Calculated properties

SCAN predicts that cubic AlFe4Zr (space group F-43m) (1 + 1 superlattice) has a density of electronic states g(E) within roughly 0.4 eV on either side of the Fermi level of 0.632 states/eV per atom, a spin polarisation of the electronic states near the Fermi level of -7.71 % and a largest on-site spin moment of 1.994 μ_B. GFN1-xTB (tight binding) gives trigonal ordered WS0.5Se1.5 (space group P3m1) an electron effective mass m* of 0.61 m0.